Computed values

When wurtzite Al0.67Sc0.33N alloyed with B at 8.33% of the cation sites ((0001) film at -2% biaxial strain, one quasi-random Al28Sc16B4N48 cell, lowest unconstrained path found for polarization reversal in 48 formula units) is calculated with PBEsol (remark: not checked against measurements), the switching barrier is 45.3 meV per formula unit.